Relaxed structures from a DFT study of Ni(CH2CHCH2)2 adsorbed on Al/Ni-terminated NiAl(110) precovered with 2.1 CH2CHCH2 per nm²

They can include metastable forms and reference structures, such as a clean host or a free molecule. Learned potentials proposed many of the starting structures, and made any amorphous part.

A slab (Al32C12H20Ni33), relaxed in rev-vdW-DF2 with the first 32 atoms held:
97
Lattice="9.9787 0 0 -3.3262 9.408 0 0 0 25" pbc="T T F"
Ni 0 0 6
Al 2.495 0 6
Ni 4.989 0 6
Al 7.484 0 6
Al -0.832 2.352 6
Ni 1.663 2.352 6
Al 4.158 2.352 6
Ni 6.652 2.352 6
Ni -1.663 4.704 6
Al 0.832 4.704 6
Ni 3.326 4.704 6
Al 5.821 4.704 6
Al -2.495 7.056 6
Ni 0 7.056 6
Al 2.495 7.056 6
Ni 4.989 7.056 6
Al 0.832 1.176 8.037
Ni 3.326 1.176 8.037
Al 5.821 1.176 8.037
Ni 8.316 1.176 8.037
Ni 0 3.528 8.037
Al 2.495 3.528 8.037
Ni 4.989 3.528 8.037
Al 7.484 3.528 8.037
Al -0.832 5.88 8.037
Ni 1.663 5.88 8.037
Al 4.158 5.88 8.037
Ni 6.653 5.88 8.037
Ni -1.663 8.232 8.037
Al 0.832 8.232 8.037
Ni 3.326 8.232 8.037
Al 5.821 8.232 8.037
Al 7.473 0.027 10.018
Al 0.847 4.699 9.988
Ni 8.311 4.673 10.028
Ni 4.983 7.043 10.044
Al -2.486 7.054 10.001
Ni 0.008 7.092 10.042
Al 2.504 7.062 10.021
Al 2.481 0.013 10.067
Ni 9.962 0.031 10.062
Ni 1.65 2.311 10.071
Al 9.121 2.342 10.119
Al 4.142 2.353 10.091
Ni 6.64 2.383 10.102
Ni 3.393 4.718 10.092
Al 5.827 4.686 10.082
Ni 1.61 9.395 10.117
Ni 1.702 5.838 11.894
Ni 6.725 5.884 11.922
Ni -1.702 8.212 11.939
Ni 3.344 8.245 11.924
Ni 0.119 3.64 11.964
Al -0.815 5.873 12.031
Al 5.87 8.174 12.034
Ni 3.24 1.113 12.127
Al 5.723 1.215 12.055
Al 2.526 3.506 12.051
Ni 5.038 3.549 12.146
Ni 8.09 0.983 12.172
Al 0.686 1.252 12.212
Al 4.154 5.943 12.246
Al 0.864 8.12 12.216
Al 7.624 3.498 12.256
C 7.026 0.4 13.885
Ni -0.74 2.374 13.958
H 3.568 8.714 14.01
C 3.118 0.837 14.203
H 6.03 0.82 14.153
C 4.835 3.652 14.235
H -1.35 8.404 14.206
C -0.333 8.824 14.291
C 5.04 5.052 14.407
H 6.075 5.416 14.411
C 0.729 7.912 14.423
H 2.216 1.384 14.496
H 0.991 4.384 14.462
H -1.576 4.987 14.51
C 4.031 6.023 14.48
H 6.395 9.117 14.471
H 5.651 3.013 14.589
H 3.854 3.294 14.563
H 0.496 6.868 14.641
H 4.023 1.245 14.668
H 3.007 5.719 14.717
H 4.316 7.03 14.789
H 1.684 8.269 14.817
C 7.999 0.972 14.861
C 9.32 0.549 15.044
C 0.724 3.53 15.086
C 8.287 4.049 15.057
H 1.553 3.013 15.574
H 7.323 3.926 15.556
H 7.538 1.545 15.675
C -0.558 3.453 15.659
H -0.156 0.732 15.997
H -0.707 2.809 16.532

A slab (Al32C12H20Ni33), relaxed in rev-vdW-DF2 with the first 32 atoms held:
97
Lattice="9.9787 0 0 -3.3262 9.408 0 0 0 25" pbc="T T F"
Ni 0 0 6
Al 2.495 0 6
Ni 4.989 0 6
Al 7.484 0 6
Al -0.832 2.352 6
Ni 1.663 2.352 6
Al 4.158 2.352 6
Ni 6.652 2.352 6
Ni -1.663 4.704 6
Al 0.832 4.704 6
Ni 3.326 4.704 6
Al 5.821 4.704 6
Al -2.495 7.056 6
Ni 0 7.056 6
Al 2.495 7.056 6
Ni 4.989 7.056 6
Al 0.832 1.176 8.037
Ni 3.326 1.176 8.037
Al 5.821 1.176 8.037
Ni 8.316 1.176 8.037
Ni 0 3.528 8.037
Al 2.495 3.528 8.037
Ni 4.989 3.528 8.037
Al 7.484 3.528 8.037
Al -0.832 5.88 8.037
Ni 1.663 5.88 8.037
Al 4.158 5.88 8.037
Ni 6.653 5.88 8.037
Ni -1.663 8.232 8.037
Al 0.832 8.232 8.037
Ni 3.326 8.232 8.037
Al 5.821 8.232 8.037
Al 7.492 0.003 10.042
Ni 1.684 2.336 10.022
Al 9.127 2.359 9.997
Al 0.816 4.722 10.001
Ni 3.358 4.671 9.968
Al 2.501 7.073 10.01
Ni 6.645 9.398 10.03
Al 2.515 0.016 10.069
Al 4.143 2.314 10.066
Ni 6.575 2.321 10.063
Al 5.83 4.7 10.087
Ni -1.661 4.777 10.125
Al 7.466 7.046 10.107
Ni 5.033 7.068 10.052
Ni 0.007 7.093 10.151
Ni 1.636 9.405 10.21
Ni -0.003 3.505 11.889
Ni 1.687 5.879 11.885
Ni 3.388 8.173 11.923
Ni -1.678 8.265 11.926
Ni 8.39 1.235 11.968
Al 7.477 3.497 12.012
Al 2.431 3.625 11.988
Al 4.136 5.859 11.996
Al 0.839 1.192 12.064
Ni 4.914 3.426 12.059
Ni 3.296 1.223 12.168
Ni 6.581 5.869 12.176
Al 5.971 1.099 12.254
Al -0.767 5.871 12.27
Al 5.798 8.289 12.322
Al 0.89 8.225 12.397
C 4.273 3.259 14.007
Ni 4.104 9.34 13.981
C 2.542 1.408 14.135
C 3.89 1.847 14.119
C 7.327 5.258 14.152
C 6.197 6.095 14.204
H 1.777 2.167 14.345
H 3.473 3.939 14.348
H 7.151 4.186 14.309
C -1.273 5.729 14.279
H 4.667 1.154 14.459
H 5.202 3.504 14.539
H 5.243 5.646 14.479
H 3.401 6.648 14.493
H 0.962 6.872 14.535
C 1.068 7.964 14.452
H 2.316 0.429 14.557
H -0.077 0.917 14.602
H 7.933 2.474 14.597
H 6.332 7.108 14.584
H -1.214 6.725 14.737
H -0.601 5.017 14.775
H 0.205 8.418 14.959
C 3.479 7.583 15.052
C 2.337 8.368 15.102
C 9.29 0.209 15.157
C 7.372 1.732 15.165
H 6.45 2.074 15.64
H 6.505 8.791 15.625
C 8.101 0.679 15.749
H 4.225 7.588 15.846
H 2.273 9.157 15.859
H 7.675 0.141 16.602

A slab (Al32C12H20Ni33), relaxed in rev-vdW-DF2 with the first 32 atoms held:
97
Lattice="9.9787 0 0 -3.3262 9.408 0 0 0 25" pbc="T T F"
Ni 0 0 6
Al 2.495 0 6
Ni 4.989 0 6
Al 7.484 0 6
Al -0.832 2.352 6
Ni 1.663 2.352 6
Al 4.158 2.352 6
Ni 6.652 2.352 6
Ni -1.663 4.704 6
Al 0.832 4.704 6
Ni 3.326 4.704 6
Al 5.821 4.704 6
Al -2.495 7.056 6
Ni 0 7.056 6
Al 2.495 7.056 6
Ni 4.989 7.056 6
Al 0.832 1.176 8.037
Ni 3.326 1.176 8.037
Al 5.821 1.176 8.037
Ni 8.316 1.176 8.037
Ni 0 3.528 8.037
Al 2.495 3.528 8.037
Ni 4.989 3.528 8.037
Al 7.484 3.528 8.037
Al -0.832 5.88 8.037
Ni 1.663 5.88 8.037
Al 4.158 5.88 8.037
Ni 6.653 5.88 8.037
Ni -1.663 8.232 8.037
Al 0.832 8.232 8.037
Ni 3.326 8.232 8.037
Al 5.821 8.232 8.037
Al 7.504 0.002 10.017
Al -0.787 2.359 10.027
Al 5.827 4.69 10.013
Al -2.488 7.044 9.993
Ni -0.006 6.998 10.042
Al 2.485 7.036 10.039
Ni 5.016 7.073 10.006
Ni 6.661 9.358 10.025
Al 2.513 0.001 10.061
Ni 5.003 0.025 10.118
Al 4.182 2.333 10.113
Ni 1.701 2.353 10.086
Ni 6.685 2.37 10.079
Ni -1.646 4.679 10.087
Al 0.859 4.703 10.13
Ni 3.309 4.661 10.15
Ni 8.409 1.154 11.896
Ni 6.627 5.936 11.882
Ni -1.751 8.167 11.94
Ni 3.389 8.231 11.889
Al 0.839 1.092 12.038
Ni -0.009 3.457 12.045
Ni 5.05 3.604 12.014
Al 4.184 5.932 12.017
Al 0.746 8.217 12.011
Al 5.947 1.153 12.134
Al -0.896 5.896 12.147
Ni 3.37 1.131 12.182
Al 2.511 3.435 12.175
Al 7.54 3.496 12.195
Ni 1.697 6.045 12.199
Al 5.809 8.195 12.51
H 5.185 3.694 13.836
C 6.314 3.792 13.894
C 1.436 3.891 13.944
H 0.319 3.933 13.958
Ni 7.516 6.787 13.956
C 4.234 0.363 14.07
C 5.71 0.459 14.072
C 2.02 5.225 14.144
C 3.411 1.503 14.204
C 1.282 6.418 14.215
H 2.882 8.896 14.215
H 0.431 8.817 14.331
H 3.891 2.437 14.508
H 6.623 2.902 14.464
H 3.071 5.251 14.468
H 0.215 6.379 14.46
H 8.964 0.08 14.572
H 2.42 1.37 14.636
H 1.808 7.293 14.602
H 1.746 3.149 14.688
C 6.601 5.024 14.697
C 5.658 8.393 14.708
H -1.702 9.213 14.733
H 6.109 1.161 14.819
H -1.308 4.553 14.992
H 4.678 8.015 15.022
H 5.728 5.491 15.174
C 7.863 5.239 15.263
C -1.892 8.319 15.319
C 6.768 7.91 15.51
H -1.112 8.018 16.023
H -1.993 5.717 16.236
H 6.539 7.219 16.328

A slab (Al32C12H20Ni33), relaxed in rev-vdW-DF2 with the first 32 atoms held:
97
Lattice="9.9787 0 0 -3.3262 9.408 0 0 0 25" pbc="T T F"
Ni 0 0 6
Al 2.495 0 6
Ni 4.989 0 6
Al 7.484 0 6
Al -0.832 2.352 6
Ni 1.663 2.352 6
Al 4.158 2.352 6
Ni 6.652 2.352 6
Ni -1.663 4.704 6
Al 0.832 4.704 6
Ni 3.326 4.704 6
Al 5.821 4.704 6
Al -2.495 7.056 6
Ni 0 7.056 6
Al 2.495 7.056 6
Ni 4.989 7.056 6
Al 0.832 1.176 8.037
Ni 3.326 1.176 8.037
Al 5.821 1.176 8.037
Ni 8.316 1.176 8.037
Ni 0 3.528 8.037
Al 2.495 3.528 8.037
Ni 4.989 3.528 8.037
Al 7.484 3.528 8.037
Al -0.832 5.88 8.037
Ni 1.663 5.88 8.037
Al 4.158 5.88 8.037
Ni 6.653 5.88 8.037
Ni -1.663 8.232 8.037
Al 0.832 8.232 8.037
Ni 3.326 8.232 8.037
Al 5.821 8.232 8.037
Al 7.478 0.024 10.016
Al 0.852 4.696 9.987
Ni 8.317 4.67 10.027
Ni 4.988 7.039 10.046
Al -2.481 7.051 10.001
Ni 0.014 7.088 10.043
Al 2.511 7.06 10.024
Ni -0.01 0.028 10.061
Al 2.487 0.011 10.067
Ni 1.659 2.309 10.07
Al 9.129 2.339 10.117
Al 4.149 2.35 10.091
Ni 6.648 2.381 10.101
Ni 3.399 4.714 10.093
Al 5.832 4.683 10.082
Ni 1.617 9.391 10.119
Ni 1.708 5.83 11.894
Ni 6.734 5.878 11.922
Ni -1.691 8.206 11.938
Ni 3.36 8.247 11.928
Ni 0.129 3.635 11.963
Al -0.807 5.868 12.032
Al 5.882 8.168 12.032
Ni 3.254 1.107 12.127
Al 5.736 1.212 12.054
Al 2.536 3.5 12.052
Ni 5.051 3.545 12.148
Ni 8.107 0.984 12.161
Al 0.699 1.246 12.21
Al 4.16 5.94 12.246
Al 0.875 8.114 12.214
Al 7.636 3.493 12.255
C 7.04 0.39 13.873
Ni -0.724 2.366 13.957
H 3.579 8.703 14.002
H 6.047 0.812 14.148
C 3.137 0.828 14.204
C 4.863 3.64 14.238
H -1.331 8.395 14.207
C -0.313 8.815 14.291
C 5.068 5.04 14.4
H 6.104 5.405 14.4
C 0.749 7.903 14.42
H 2.234 1.374 14.496
H 1.01 4.377 14.461
H -1.553 4.975 14.522
C 4.058 6.012 14.473
H 6.415 9.105 14.457
H 5.681 3.002 14.588
H 3.883 3.283 14.57
H 0.516 6.859 14.639
H 4.042 1.236 14.669
H 3.038 5.707 14.724
H 4.345 7.018 14.785
H 1.704 8.26 14.814
C 8.017 0.958 14.85
C 9.338 0.535 15.033
C 0.748 3.52 15.082
C 8.311 4.035 15.066
H 1.581 3.002 15.561
H 7.35 3.911 15.569
H 7.555 1.525 15.668
C -0.531 3.437 15.661
H -0.141 0.712 15.988
H -0.675 2.789 16.532

A slab (Al32C12H20Ni33), relaxed in rev-vdW-DF2 with the first 32 atoms held:
97
Lattice="9.9787 0 0 -3.3262 9.408 0 0 0 25" pbc="T T F"
Ni 0 0 6
Al 2.495 0 6
Ni 4.989 0 6
Al 7.484 0 6
Al -0.832 2.352 6
Ni 1.663 2.352 6
Al 4.158 2.352 6
Ni 6.652 2.352 6
Ni -1.663 4.704 6
Al 0.832 4.704 6
Ni 3.326 4.704 6
Al 5.821 4.704 6
Al -2.495 7.056 6
Ni 0 7.056 6
Al 2.495 7.056 6
Ni 4.989 7.056 6
Al 0.832 1.176 8.037
Ni 3.326 1.176 8.037
Al 5.821 1.176 8.037
Ni 8.316 1.176 8.037
Ni 0 3.528 8.037
Al 2.495 3.528 8.037
Ni 4.989 3.528 8.037
Al 7.484 3.528 8.037
Al -0.832 5.88 8.037
Ni 1.663 5.88 8.037
Al 4.158 5.88 8.037
Ni 6.653 5.88 8.037
Ni -1.663 8.232 8.037
Al 0.832 8.232 8.037
Ni 3.326 8.232 8.037
Al 5.821 8.232 8.037
Al 2.526 0.003 9.992
Al -0.81 2.321 10.004
Al 4.177 2.348 10.026
Ni 1.669 2.38 10.023
Al 0.852 4.702 10.038
Ni 3.328 4.683 10.043
Al 5.858 4.706 10.034
Ni 0.018 7.006 10.043
Ni 5.053 0.008 10.107
Ni 6.664 2.31 10.072
Ni -1.637 4.704 10.055
Al -2.483 7.025 10.12
Al 2.515 7.051 10.095
Ni 5.039 7.059 10.096
Al 4.169 9.349 10.116
Ni 6.664 9.358 10.05
Ni 8.409 1.149 11.934
Ni 3.348 1.184 11.918
Ni -0.022 3.495 11.913
Ni 4.964 3.55 11.932
Ni -1.537 8.354 11.944
Al 4.116 5.883 12.01
Al 0.851 8.188 12.031
Al 0.874 1.188 12.084
Al 7.56 3.444 12.055
Ni 1.611 5.784 12.053
Al 5.806 1.197 12.23
Al 2.521 3.488 12.185
Ni 6.506 5.62 12.237
Al -0.91 5.954 12.172
Ni 3.393 8.174 12.227
Al 6.003 8.136 12.287
C 6.38 4.256 13.838
H 7.033 3.369 14.035
C 1.711 4.532 13.96
H 1.374 5.599 14.012
Ni -2.277 7.063 13.951
H 5.357 3.893 14.051
H 0.843 3.917 14.241
C 5.645 0.919 14.32
C 3.176 7.931 14.328
C 3.355 9.322 14.331
H 7.703 0.3 14.395
H 9.888 0.177 14.508
H -0.8 9.247 14.461
H 4.638 0.58 14.587
H 4.019 7.307 14.634
H 2.195 7.537 14.606
H -1.109 4.669 14.658
H 5.91 1.854 14.822
C 6.83 5.318 14.775
C 2.853 4.301 14.873
H 3.62 5.087 14.878
C -1.788 5.398 15.111
C -0.983 8.354 15.06
C 6.541 8.638 15.056
H 6.069 5.755 15.431
H -0.103 7.901 15.524
C -2.252 8.155 15.648
H 5.6 8.411 15.56
H 2.306 2.41 15.693
C 3.027 3.232 15.67
H -1.455 5.772 16.078
H 3.9 3.145 16.319
H -2.346 7.51 16.526

A slab (Al32C12H20Ni33), relaxed in rev-vdW-DF2 with the first 32 atoms held:
97
Lattice="9.9787 0 0 -3.3262 9.408 0 0 0 25" pbc="T T F"
Ni 0 0 6
Al 2.495 0 6
Ni 4.989 0 6
Al 7.484 0 6
Al -0.832 2.352 6
Ni 1.663 2.352 6
Al 4.158 2.352 6
Ni 6.652 2.352 6
Ni -1.663 4.704 6
Al 0.832 4.704 6
Ni 3.326 4.704 6
Al 5.821 4.704 6
Al -2.495 7.056 6
Ni 0 7.056 6
Al 2.495 7.056 6
Ni 4.989 7.056 6
Al 0.832 1.176 8.037
Ni 3.326 1.176 8.037
Al 5.821 1.176 8.037
Ni 8.316 1.176 8.037
Ni 0 3.528 8.037
Al 2.495 3.528 8.037
Ni 4.989 3.528 8.037
Al 7.484 3.528 8.037
Al -0.832 5.88 8.037
Ni 1.663 5.88 8.037
Al 4.158 5.88 8.037
Ni 6.653 5.88 8.037
Ni -1.663 8.232 8.037
Al 0.832 8.232 8.037
Ni 3.326 8.232 8.037
Al 5.821 8.232 8.037
Ni 4.999 0.021 10.006
Ni 6.67 2.322 10.038
Ni 1.667 2.386 10.036
Al 4.165 2.369 10.019
Ni 3.319 4.716 10.031
Al 5.799 4.688 10.013
Ni 4.971 7.043 10.014
Al 2.488 7.072 10.026
Ni 6.641 9.397 10.05
Al 7.492 0.006 10.075
Al -0.83 2.358 10.085
Ni -1.648 4.714 10.108
Al 0.814 4.689 10.112
Ni -0.038 7.033 10.145
Al -2.485 7.069 10.113
Al -0.828 9.386 10.066
Ni 3.375 1.251 11.933
Ni 6.543 5.803 11.92
Ni 1.713 5.955 11.941
Al 0.894 1.16 11.975
Ni 4.968 3.518 11.983
Al 7.405 3.533 12.046
Ni 3.315 8.218 11.985
Al 5.809 1.167 12.148
Ni 8.321 1.191 12.122
Al 2.507 3.562 12.14
Al 5.781 8.199 12.073
Al 0.863 8.286 12.085
Ni 0.014 3.421 12.211
Al -0.825 5.836 12.234
Al 4.138 5.873 12.211
Ni -1.697 8.316 12.192
C 8.552 1.586 14.124
C -0.876 2.939 14.157
C 0.506 3.248 14.235
C -1.178 6.249 14.236
C -1.114 7.711 14.191
C -2.241 8.557 14.2
H 8.397 3.745 14.399
H -0.144 8.165 14.43
H 1.236 0.182 14.526
H 9.226 0.829 14.536
H 1.196 2.444 14.516
H 7.798 5.882 14.508
H 6.778 8.126 14.513
H 7.566 1.501 14.592
H 0.808 4.224 14.618
H 3.793 8.411 14.761
H -0.404 5.803 14.875
H 3.487 1.146 14.963
H 1.733 6.841 15.157
H 5.627 2.261 15.371
C 3.814 8.499 15.856
C 3.92 1.082 15.973
C 5.195 1.662 16.177
C 1.892 7.03 16.227
Ni 1.912 9.052 16.23
H 4.667 9.035 16.275
H -0.827 8.989 16.647
C 3.127 7.559 16.66
C 3.4 0.143 16.893
H 1.285 6.438 16.913
H 5.538 1.917 17.185
H 3.4 7.465 17.718
H 3.613 0.242 17.963

A slab (Al32C12H20Ni33), relaxed in rev-vdW-DF2 with the first 32 atoms held:
97
Lattice="9.9787 0 0 -3.3262 9.408 0 0 0 25" pbc="T T F"
Ni 0 0 6
Al 2.495 0 6
Ni 4.989 0 6
Al 7.484 0 6
Al -0.832 2.352 6
Ni 1.663 2.352 6
Al 4.158 2.352 6
Ni 6.652 2.352 6
Ni -1.663 4.704 6
Al 0.832 4.704 6
Ni 3.326 4.704 6
Al 5.821 4.704 6
Al -2.495 7.056 6
Ni 0 7.056 6
Al 2.495 7.056 6
Ni 4.989 7.056 6
Al 0.832 1.176 8.037
Ni 3.326 1.176 8.037
Al 5.821 1.176 8.037
Ni 8.316 1.176 8.037
Ni 0 3.528 8.037
Al 2.495 3.528 8.037
Ni 4.989 3.528 8.037
Al 7.484 3.528 8.037
Al -0.832 5.88 8.037
Ni 1.663 5.88 8.037
Al 4.158 5.88 8.037
Ni 6.653 5.88 8.037
Ni -1.663 8.232 8.037
Al 0.832 8.232 8.037
Ni 3.326 8.232 8.037
Al 5.821 8.232 8.037
Al 7.496 0.02 9.97
Ni 1.622 2.33 10.021
Al -0.825 2.36 10.029
Al 4.166 2.35 10.049
Ni 3.32 4.706 10.038
Ni 8.307 4.704 10.046
Ni 5.006 7.016 10.032
Ni 0.058 0.003 10.064
Ni 4.972 0 10.111
Ni 6.651 2.369 10.099
Al 0.851 4.718 10.069
Al 5.845 4.705 10.073
Al 2.471 7.036 10.079
Al 7.488 7.035 10.081
Ni 0.031 7.094 10.113
Al -0.851 9.385 10.054
Ni 3.389 8.333 11.845
Ni 8.348 1.131 11.893
Ni 3.214 1.172 11.912
Ni 0.001 3.499 11.976
Al 2.48 3.473 12.022
Ni 5.009 3.552 11.971
Al -0.773 5.841 12.016
Al 4.118 5.882 12.046
Al 5.781 8.26 12.008
Ni -1.692 8.186 12.085
Al 5.828 1.216 12.204
Al 7.573 3.509 12.211
Ni 1.729 5.836 12.216
Ni 6.554 5.874 12.211
Al 0.807 8.313 12.244
Al 0.761 1.189 12.497
Ni 8.896 2.228 13.982
C -1.755 7.503 14.023
C 5.664 2.046 14.105
H 5.23 3.073 14.114
C 2.754 5.872 14.076
C 6.859 6.984 14.106
C 1.52 6.572 14.222
C 1.398 8.027 14.22
C 6.548 5.611 14.256
H 3.652 6.478 14.292
H 6.069 7.718 14.339
H -1.034 6.74 14.356
H 2.341 8.546 14.426
H 4.123 9.388 14.375
H 0.541 4.189 14.51
H 2.815 4.869 14.511
H 4.889 1.426 14.597
H 1.797 1.856 14.588
H 7.347 4.931 14.571
H 5.56 5.335 14.63
H -1.574 8.425 14.584
H 0.695 6.011 14.659
C 0.799 1.503 14.893
C 6.948 2.006 14.893
H 0.599 8.413 14.866
C 7.709 0.839 14.999
C -0.164 3.764 15.219
H 0.832 0.498 15.324
C 0.006 2.452 15.648
H 7.04 2.745 15.701
H -0.778 4.459 15.798
H 8.264 0.599 15.908
H -0.524 2.115 16.544

A slab (Al32C12H20Ni33), relaxed in rev-vdW-DF2 with the first 32 atoms held:
97
Lattice="9.9787 0 0 -3.3262 9.408 0 0 0 27.5" pbc="T T F"
Ni 0 0 6
Al 2.495 0 6
Ni 4.989 0 6
Al 7.484 0 6
Al -0.832 2.352 6
Ni 1.663 2.352 6
Al 4.158 2.352 6
Ni 6.652 2.352 6
Ni -1.663 4.704 6
Al 0.832 4.704 6
Ni 3.326 4.704 6
Al 5.821 4.704 6
Al -2.495 7.056 6
Ni 0 7.056 6
Al 2.495 7.056 6
Ni 4.989 7.056 6
Al 0.832 1.176 8.037
Ni 3.326 1.176 8.037
Al 5.821 1.176 8.037
Ni 8.316 1.176 8.037
Ni 0 3.528 8.037
Al 2.495 3.528 8.037
Ni 4.989 3.528 8.037
Al 7.484 3.528 8.037
Al -0.832 5.88 8.037
Ni 1.663 5.88 8.037
Al 4.158 5.88 8.037
Ni 6.653 5.88 8.037
Ni -1.663 8.232 8.037
Al 0.832 8.232 8.037
Ni 3.326 8.232 8.037
Al 5.821 8.232 8.037
Ni 4.997 0.022 10.003
Ni 6.668 2.326 10.04
Ni 1.665 2.382 10.033
Al 4.163 2.37 10.016
Ni 3.32 4.716 10.031
Al 5.801 4.693 10.014
Ni 4.973 7.047 10.015
Al 2.489 7.072 10.025
Al 7.491 0.007 10.073
Al -0.833 2.358 10.088
Ni -1.645 4.716 10.11
Al 0.812 4.687 10.115
Ni -0.038 7.031 10.148
Al -2.483 7.073 10.115
Al -0.831 9.386 10.066
Ni 6.638 9.4 10.053
Ni 3.37 1.254 11.928
Ni 6.55 5.813 11.923
Ni 1.714 5.952 11.94
Al 0.89 1.163 11.98
Ni 4.965 3.524 11.977
Al 7.402 3.542 12.048
Ni 3.315 8.222 11.982
Al 5.801 1.172 12.14
Ni 8.304 1.18 12.123
Al 2.5 3.564 12.136
Al 5.784 8.201 12.082
Al 0.867 8.289 12.077
Ni -0.002 3.416 12.217
Al 4.139 5.879 12.208
Ni -1.689 8.321 12.201
Al -0.824 5.842 12.251
C 8.451 1.542 14.141
C -0.955 2.887 14.166
C 0.431 3.182 14.241
C -1.06 7.759 14.211
C -2.216 8.563 14.215
C -1.064 6.294 14.268
H 8.329 3.706 14.399
H -0.108 8.261 14.43
H 1.223 0.192 14.542
H 1.113 2.371 14.519
H 6.819 8.101 14.529
H 9.095 0.77 14.573
H 7.449 1.49 14.583
H 0.737 4.152 14.636
H -2.029 5.888 14.607
H -0.229 5.889 14.855
H 7.868 0.143 16.804
H -0.01 1.777 17.008
C 5.188 8.827 17.312
H 4.787 7.816 17.386
C 6.587 9.028 17.365
C 0.472 0.924 17.501
H -2.747 8.17 17.593
H 1.535 1.047 17.713
Ni 9.087 0.506 18.908
H 6.649 0.014 20.105
H 7.648 2.275 20.206
C 7.712 0.117 20.323
C 8.273 1.408 20.448
H 0.12 2.584 20.409
C -0.301 1.582 20.493
H 4.846 8.666 20.824
H 0.33 0.851 21.01

A slab (Al32C6H10Ni32), relaxed in rev-vdW-DF2 with the first 32 atoms held:
80
Lattice="9.9787 0 0 -3.3262 9.408 0 0 0 25" pbc="T T F"
Ni 0 0 6
Al 2.495 0 6
Ni 4.989 0 6
Al 7.484 0 6
Al -0.832 2.352 6
Ni 1.663 2.352 6
Al 4.158 2.352 6
Ni 6.652 2.352 6
Ni -1.663 4.704 6
Al 0.832 4.704 6
Ni 3.326 4.704 6
Al 5.821 4.704 6
Al -2.495 7.056 6
Ni 0 7.056 6
Al 2.495 7.056 6
Ni 4.989 7.056 6
Al 0.832 1.176 8.037
Ni 3.326 1.176 8.037
Al 5.821 1.176 8.037
Ni 8.316 1.176 8.037
Ni 0 3.528 8.037
Al 2.495 3.528 8.037
Ni 4.989 3.528 8.037
Al 7.484 3.528 8.037
Al -0.832 5.88 8.037
Ni 1.663 5.88 8.037
Al 4.158 5.88 8.037
Ni 6.653 5.88 8.037
Ni -1.663 8.232 8.037
Al 0.832 8.232 8.037
Ni 3.326 8.232 8.037
Al 5.821 8.232 8.037
Al 7.486 0.035 10.008
Ni 1.641 2.342 10.01
Al 4.154 2.349 10.017
Al 9.14 2.348 10.028
Ni 6.647 2.375 10.017
Ni 3.306 4.7 10.045
Ni 8.297 4.699 10.027
Ni 5.006 7.057 10.039
Ni -3.299 9.394 10.048
Al 0.838 4.718 10.079
Al 5.829 4.731 10.08
Al 2.467 7.043 10.11
Al 7.484 7.04 10.098
Ni 0.019 7.097 10.139
Al -0.843 9.395 10.097
Ni 1.649 9.395 10.086
Ni 4.945 3.517 11.934
Ni 3.375 8.358 11.906
Ni 3.34 1.238 11.958
Ni 8.308 1.211 11.979
Ni -0.051 3.47 11.96
Al -0.805 5.815 12.017
Al 4.117 5.892 12.033
Al 0.828 1.186 12.148
Al 5.825 1.244 12.148
Al 2.464 3.47 12.091
Al 7.461 3.529 12.132
Ni -1.723 8.192 12.125
Al 5.752 8.298 12.061
Ni 1.696 5.78 12.222
Ni 6.58 5.897 12.236
Al 0.798 8.321 12.277
C -1.947 7.799 14.131
C 2.556 5.638 14.15
C 6.798 7.018 14.167
C 1.392 7.888 14.233
C 6.728 5.609 14.287
C 1.383 6.423 14.253
H 3.504 6.146 14.386
H 5.873 7.581 14.369
H 2.394 8.31 14.403
H 2.526 4.608 14.518
H -1.093 7.245 14.534
H 7.631 5.074 14.598
H 5.802 5.155 14.645
H 0.478 5.913 14.599
H -2.027 8.777 14.62
H 0.659 8.368 14.897
